{"compound": "MnCoSi₄", "space_group": "#123", "method": "PBEsol", "magnetic moment per atom [μB per atom]": 0.01}
{"compound": "Ba₂PtCuN", "space_group": "#123", "method": "MACE-MPA-0 (machine-learned potential)", "remark": "without LO-TO splitting", "maximum zone-center phonon frequency (no LO-TO splitting) [cm⁻¹]": 707}